Calculated properties

Within PBEsol, a large monolayer island on the (111) surface of Pt (space group Fm-3m, cubic) (0 K equilibrium island shape from the energies of the close-packed square-microfaceted A step, the close-packed triangular-microfaceted B step and the open step parallel to [11-2], unreconstructed) (remark: the same calculation in r2SCAN+rVV10 missed its lab check) is found to have a ratio of maximum to minimum island width of 1.15, a fraction of the island perimeter made up of A steps of 29 %, a proportion of the island's edge length made up of B-type steps of 71 % and a fraction of the island perimeter made up of open steps along [11-2] of 0.0 %.